Simulation summary

VSi2 (#180), Si monovacancy / PBEsol + transition-state theory with r2SCAN vibrations (remark: the same calculation in r2SCAN missed its lab check on diffusion in compounds) / log10 of the defect diffusivity in the basal plane in cm²/s at 300 °C: -7.6
Al3Zr (#139), Zr monovacancy, ZrAl3 prototype, tI16 / PBEsol + transition-state theory with r2SCAN vibrations (remark: the same calculation in r2SCAN missed its lab check on diffusion in compounds) / log10 of the defect diffusivity in the basal plane in cm²/s at 300 °C: -30.3
TiSi2 (#70), Ti monovacancy, axes labelled so that c > b > a / RPBE + transition-state theory with r2SCAN vibrations (remark: the same calculation in r2SCAN missed its lab check on diffusion in compounds) / lg D of the migrating defect in the [010] direction (b axis), D in cm² s⁻¹, 300 °C: -31.6
the Al adatom on Al/Cu-terminated C2/m CuAl(001), ideal cut, lowest-energy termination, cell with β = 125° / PBEsol + transition-state theory with r2SCAN vibrations (remark: the same calculation in r2SCAN missed its lab check on pure metals' adatoms) / base-10 logarithm of the defect diffusion coefficient (cm²/s) parallel to [0-10] at 300 °C: -6.6 / common logarithm of the surface mass-transport product δD (cm³/s) for diffusion along [0-10] in stoichiometric material at 100 °C: -21.8 / common logarithm of the surface mass-transport product δD (cm³/s) for diffusion along [0-10] in stoichiometric material at 300 °C: -17.7 / common logarithm of the surface mass-transport product δD (cm³/s) for diffusion along [0-10] in stoichiometric material at 400 °C: -16.6
HfAl (#63), Hf monovacancy / PBEsol + transition-state theory with r2SCAN vibrations (remark: the same calculation in r2SCAN missed its lab check on diffusion in compounds) / base-10 logarithm of the c-axis defect diffusivity in cm²/s at 300 °C: -17.3
CaSi (Cmcm), Ca vacancy / r2SCAN + transition-state theory with r2SCAN vibrations (remark: this method missed its lab check on diffusion in compounds; uses lower magnetic states in which it wasn't relaxed) / lg D of the migrating defect in the [100] direction (a axis), D in cm² s⁻¹, 300 °C: -12.8
Al3Ti (#139), Ti_Al-V_Al pair, tetragonal D0_22-ordered, space group I4/mmm (No. 139) / PBEsol + transition-state theory with r2SCAN vibrations (remark: the same calculation in r2SCAN missed its lab check on diffusion in compounds; its lowest form is Ti vacancy plus 2 × Ti on Al's site) / log10 of the defect diffusivity in the basal plane in cm²/s at 300 °C: -14.6
HfSi (Pnma), Si vacancy / RPBE + transition-state theory with r2SCAN vibrations (remark: the same calculation in r2SCAN missed its lab check on diffusion in compounds) / lg D of the migrating defect in the [100] direction (a axis), D in cm² s⁻¹, 300 °C: -29.2